Within GLLB-SC, α-SnSe (+1.2% biaxial strain parallel to (100)) is found to have an electron effective mass of 0.19 m₀. Within GGA-PBE, tetragonal Ti3SrBa2O9 (No. 99) is found to have an electron effective mass of 0.64 m₀.